DFT results

compound; symmetry; case; method; remark; result
L12 Al3Sc(111) / CsCl-type IrAl(110) junction; -; layers listed bottom to top, 5:12 commensurate supercell, up to 1.8% strain, close-packed directions misaligned by 19° between successive crystals; RPBE; "the same calculation in r2SCAN missed its lab check; an idealized interface; a layer is distorted or partly rebuilt"; work of adhesion of IrAl on Al3Sc 2.20 J m-2
C2H6* → C2H5* + H* step on ruthenium/silicon-terminated CsCl-type RuSi(110); -; -; r2SCAN+rVV10//rev-vdW-DF2; the same calculation in rev-vdW-DF2 missed its lab check; "activation barrier relative to the adsorbed reactant 1.01 eV; apparent activation energy relative to the gas-phase reactant 0.71 eV"
gas-phase reaction AlH2(OiPr) → AlH3 + Me2CO; -; -; transition-state theory on CCSD(T)//PBE0-D3(BJ); "not checked against measurements; the saddle lies below the separated products"; "log10(k∞/s⁻¹) at 200 °C -3.1; log10(k∞/s⁻¹) at 300 °C 0.5; log10(k∞/s⁻¹) at 400 °C 2.4"
Ti2CN; I4_1/amd, No. 141; neutral Ti vacancy defect, Δμ_Ti = 0 relative to the pure element; RPBE on rescaled r2SCAN geometries; not checked against measurements; ΔE_f 5.20 eV
clean CoSi2(111) surface with Si–Co–Si trilayer termination; -; "surface Co atom (bonded to 7 Si, and to Si of the adsorbate; 0.5 Å below the adsorbate-free surface's top heavy atom) beside reacted SiH3(NEt2) (split into C4H12NSi (on Co and Si) and H (on Co and Si)), θ = 0.91 nm⁻²"; r2SCAN ΔSCF on r2SCAN+rVV10 geometries; "its lab check passed, but had no case like this; its calibration, in a metal, may not carry over; other products may be lower"; binding energy E_b of the cobalt 2p3/2 level with respect to the Fermi energy after calibration to one experimental line 778.76 eV
L12 NbRu3; -; -; PBEsol + Boltzmann transport with electron-phonon scattering; the same calculation in r2SCAN missed its lab check on Hall coefficients for a constant mean free path; "ordinary low-field Hall coefficient R_H at 295 K (negative for electrons) 2.05 ×10⁻¹⁰ m³/C; phonon-limited μ_H(295 K) 17 cm² V⁻¹ s⁻¹"
ZnTe; F-43m, No. 216; C substituting for Zn; DD-RSH-CAM; spin-orbit coupling matters here, and is left out; "charge-state transition level (-2/-3) referenced to the VBM 2.04 eV; charge-state transition level (-2/-3) under the CBM 0.76 eV"
MIM capacitor stack with an amorphous Ta2O5 dielectric and TiN(001) electrodes; -; interface number 2; r2SCAN; "one small model of the interface; the same calculation in HSE06 failed its lab check on electron barriers"; p-type Schottky barrier height (Fermi level to oxide VBM) 3.10 eV
short-circuited W(110)/Hf0.5Zr0.5O2(001)/W(110) capacitor with a polar Pca2_1 film; -; 8-cation-layer monodomain film, cation-ordered, sharp interfaces, bcc W electrodes strained to the film lattice, 1/2 excess N per terminal cation at the top interface, P referenced to cubic fluorite and directed toward the top electrode; HSE06 band edges on the r2SCAN+rVV10 line-up; this method missed its lab check; "electron barrier Φ_e at the interface with negative bound polarization charge 2.04 eV; n-type SBH (polarization into the interface) 2.27 eV; hole SBH at the interface on the tail side of the polarization vector 3.74 eV; Schottky barrier for holes Φ_Bp (P toward the contact) 3.50 eV"
C; Fd-3m, No. 227; substitutional vanadium, most stable geometry for each charge state; HSE06; -; "(0/-1) charge transition level above the VBM at -1.5% hydrostatic volume change 3.044 eV; (0/-1) charge transition level above the VBM at +1.5% hydrostatic volume change 2.999 eV; ε(0/-1) − E_VBM at -2% (001) biaxial strain, lowest-energy orientation 3.076 eV; ε(0/-1) − E_VBM at +2% (001) biaxial strain, lowest-energy orientation 2.790 eV; (0/-1) charge transition level above the VBM at -1% strain under uniaxial stress along [110], most favorable defect orientation 3.025 eV; (0/-1) charge transition level above the VBM at +1% strain under uniaxial stress along [110], most favorable defect orientation 2.963 eV"
ordered Sc0.125Al0.875N; Cm, No. 8; W substituting for Al, ordered-alloy cell, site 2a, N coordination number 4, mean interatomic distance to these N atoms 1.91 Å; DD-RSH-CAM; -; emission FWHM at 300 K for electron capture in charge state +2 0.65 eV
isolated P⁰–Mn⁰ atom pair; -; lowest state found, referenced to the free atoms; scalar-relativistic CCSD(T); not checked against measurements; "pair potential V(r) at r = 0.5 Å 774.9 eV; pair potential V(r) at r = 0.6 Å 453.8 eV; pair potential V(r) at r = 0.7 Å 278.0 eV; pair potential V(r) at r = 0.8 Å 167.0 eV; pair potential V(r) at r = 0.9 Å 99.68 eV; pair potential V(r) at r = 1 Å 61.36 eV"
gaseous FeO2; -; name: iron dioxide; binary-encounter-Bethe (BEB) theory on Hartree-Fock orbitals with an ωB97M-V threshold; "not checked against measurements; its ionization threshold is unsure; Hartree-Fock's electronic state may differ from DFT's; a ground state's spin is unsure"; "total electron impact ionisation cross-section at 12 eV 0.0917 Å²; total electron impact ionisation cross-section at 15 eV 0.603 Å²; total electron impact ionisation cross-section at 20 eV 1.65 Å²; total electron impact ionisation cross-section at 30 eV 3.28 Å²; total electron impact ionisation cross-section at 50 eV 4.93 Å²; total electron impact ionisation cross-section at 70 eV 5.54 Å²"
wurtzite GaN with substitutional Be (4.17% of cations) and substitutional O (4.17% of anions); -; no applied stress, one quasirandom Ga46Be2N46O2 supercell, single-domain homogeneous reversal by way of the h-BN-type structure; r2SCAN; "the same calculation in r2SCAN+rVV10 missed its lab check; real films switch at far lower fields"; "E_c,int from the path's maximum slope, forward direction 37.1 MV/cm; intrinsic coercive field from the maximum slope of the switching path, backward 37.4 MV/cm"
gaseous WOCl2; -; name: dichlorooxotungsten; B2GP-PLYP-D3(BJ)//ωB97X-D3(BJ); not checked against measurements; anion vertical detachment energy 2.04 eV
gas-phase reaction AlCl3(PMe3) → AlCl3 + PMe3; -; -; r2SCAN-D4//PBE0-D3(BJ); this method missed its lab check; enthalpy of bond dissociation at 298 K 156.9 kJ/mol